Within HSE, Pd (-0.8% [111] uniaxial strain) is found to have a computed band gap of 0.00 eV. In the lab, unstrained Pd (Fm-3m) shows a band gap of 0 eV (a metal, no gap).
Within HSE, rhombohedral SSeSn4Te2 [R3m] (biaxially strained by +2.4% in the (11-20) plane) (remark: doubtful: the cells may differ in a second way, such as a distortion that only some of them made, so their differences needn't come from the stated change) is found to have a computed band gap of 0.31 eV.
CdHgZn2Te4 [I-4] was studied in r²SCAN+D3(BJ), where its computed band gap equals 1.00 eV.
rhombohedral GaSSi [R-3m] was studied in HSE, where its computed band gap equals 1.75 eV.